Within RPBE, In2SbAs (No. 115) is found to have a V/N of 34.7 Å³/atom.